| compound | system | functional | remark | d(Ru–C) at the transition state for the bond being cleaved [Å] | rigid-slab imaginary frequency at the first-order saddle point, given as a positive number [cm-1] | transition-state net Bader charge of the adsorbate [e] | E_ZPE(TS) − E_ZPE(IS) [eV] |
|---|---|---|---|---|---|---|---|
| reaction Ru(C6H6)(chd)* → Ru(chd)* + C6H6* on Ru(0001) precovered with 5.0 O per nm² | 1.59 nm² cell, chd: 1,3-cyclohexadiene | rev-vdW-DF2 | DFT didn't follow the whole path; the saddle is mainly another motion than the bond's breaking | 2.20 | 62 | 0.10 | -0.08 |